The (11-1) surface of La2Rh2Sn (C2/c) was studied in r2SCAN meta-GGA, where its work function equals 3.21 eV. Within r2SCAN meta-GGA, the (211) Zr2Zn surface (I4/mmm, No. 139) is found to have a work function of 3.72 eV. the (110) CaTi2O4 surface (Cmcm, No. 63) was studied in DFT (PBEsol), where its work function equals 2.31 eV. Within r2SCAN meta-GGA, the (0001) Mn2Co3Si surface (P6_3/mmc, No. 194) is found to have a work function of 4.28 eV. the (11-21) CaIr3B2 surface (P6/mmm, No. 191) was studied in r2SCAN meta-GGA, where its work function equals 4.18 eV. The (20-1) surface of LaNiGa (P21/c) (no spin) was studied in r2SCAN meta-GGA, where its work function equals 2.92 eV. Within r2SCAN meta-GGA, the (11-21) Mn3N surface (P6_322, No. 182) is found to have a work function of 4.07 eV. Within r2SCAN meta-GGA, the (411) tetragonal Nb5Ge3 surface is found to have a work function of 4.04 eV.